DFT results

Crystal  Symmetry  Case  Theory  Result  measured
KLiPtSe₃  #12  -  vdW-DF-cx  volume 26.3 Å³/atom  -
gamma-H₂O₄U  -  no spin  r2SCAN+rVV10  computed lowest direct bandgap 2.86 eV  -
Sc2MgAs2  P4/mbm  -  r²SCAN  volume 19.4 Å³/atom  -
BaAl2Si2  P4/nmm  -  r²SCAN  E_form -0.26 eV per atom  -
Zr2Rh  Fd-3m  -  r²SCAN  volume 20.1 Å³/atom  -
CdAs2O6  P-31m  -  diffusion Monte Carlo on cohesion (with LDA's fixed nodes)  DMC atomization energy per atom 4.07 eV per atom  -
LaTiOsO6  P42/m  -  r²SCAN  net magnetization 0.00 μB per atom  -
Cr₅CuS₈  #8  -  r²SCAN  net magnetization 0.00 μB per atom  -
Cl₆FeK₃Na  #5  -  r2SCAN+U+rVV10  E_form -1.79 eV per atom  -
BaCdO₂  #62  -  HSE06  computed bandgap 2.34 eV  -
Cd₃K₂Te₄  #21  -  HSEsol  computed lowest direct bandgap 1.89 eV; crystallographic density D_x 5.00 g cm⁻³; signed distance to the hull of all other phases (positive above) 41 meV per atom  Cd3K2Te4 (orthorhombic): density 4.93 g/cm³ (193 K, X-ray density)
Cl₂F₆NbTa  #5  -  r2SCAN+rVV10  volume 16.7 Å³/atom  -
C₂HgN₂Pd  #71  -  a learned potential, which relaxed it where DFT didn't  equilibrium volume predicted by a machine-learned interatomic potential 15.08 Å³/atom; MLIP formation energy of the MLIP-relaxed structure 0.566 eV per atom; ΔE_hull from MLFF-only structural relaxation 700 meV per atom  -
ZrBr  P-3m1  -  PBE  crystallographic density D_x 5.12 g cm⁻³; signed distance to the hull of all other phases (positive above) 67 meV per atom; crystal binding energy relative to isolated atoms 4.74 eV per atom; DOS at E_F 0.76 per eV per atom  -
Ba2NiGe3  P6/mmm  -  r²SCAN  E_form -0.59 eV per atom  -
F₄LiSc  #119  -  r²SCAN  net magnetization 0.00 μB per atom  -
KO₉S₂V  #19  -  r²SCAN  optical dielectric constant calculated with r2SCAN 3.06  -
PaSnSb  P4/nmm  -  r2SCAN+rVV10  crystallographic density D_x 9.75 g cm⁻³; signed distance to the hull of all other phases (positive above) -30 meV per atom; crystal binding energy relative to isolated atoms 4.92 eV per atom; DOS at E_F 0.65 per eV per atom  -
MgAu2S2  I-42d  -  r²SCAN  crystallographic density D_x 6.98 g cm⁻³; crystal binding energy relative to isolated atoms 3.53 eV per atom  -
NbOsSb  #216  -  HSE06  computed bandgap 0.93 eV  -
In₆O₁₂Te  #148  -  r²SCAN  volume 12.3 Å³/atom  -
Lu₃NSn  #221  -  r²SCAN  crystallographic density D_x 10.92 g cm⁻³; crystal binding energy relative to isolated atoms 5.33 eV per atom; DOS at E_F 0.56 per eV per atom  -
AgCuIn₂Se₄  #82  -  r2SCAN+rVV10  volume 25.9 Å³/atom  -
K₂O₉Os₂  #148  -  r²SCAN  crystallographic density D_x 4.53 g cm⁻³; signed distance to the hull of all other phases (positive above) 78 meV per atom; crystal binding energy relative to isolated atoms 4.59 eV per atom  -